Calculated properties

Crystal	Symmetry	Case	Functional	Remark	Result	experimental value
In2Ga2AlSb5	Imm2	-	r2SCAN	without LO-TO splitting	ω_max(Γ) 305 cm-1	-
PtMn	P4/mmm	+1.6% uniaxial strain along [001]	PBEsol	doubtful: the run may have ended in a false, metastable or unconverged electronic or spin state	electronic density of states near the Fermi level (within about 0.4 eV) 0.636 states/eV per atom; ω_max(Γ) of the simulation cell 229.8 cm-1; largest single-site spin moment (m_max) 3.497 μB	unstrained PtMn (P4/mmm): ordered moment 4.3 μB (for Mn, atomically ordered)
CsVF3	Pm-3m	-	HISS	-	average electron effective mass 0.43 m0	-
TaNiPtZn	F222	-	HSE06	-	volume 14.3 Å^3/atom	-
Ti3VRu4	Im-3m	-	PBEsol	-	G_VRH 113.2 GPa; VRH Young's modulus 294.1 GPa; ω_max(Γ) of the simulation cell 304.8 cm-1; enthalpy of mixing ΔH_mix from the Pm-3m end members VRu and TiRu 2.235 meV per atom; Poisson's ratio (Hill) 0.299; longitudinal wave velocity of the polycrystalline aggregate 6.634 km s⁻¹	-
As2TeSeCl2	P-1	-	rVV10	doubtful	average electron effective mass 0.48 m0	-
Sn4S5	I4/m	-	mBEEF	-	volume 24.7 Å^3/atom	-
CsAcTe2	P6_3/mmc	-	PET-MAD-S 1.6 (machine-learned potential)	-	G_VRH 14.96 GPa; VRH Young's modulus 36.90 GPa; elastic modulus C11 43.32 GPa; elastic modulus C12 15.09 GPa; elastic modulus C13 11.90 GPa; elastic modulus C33 43.29 GPa	-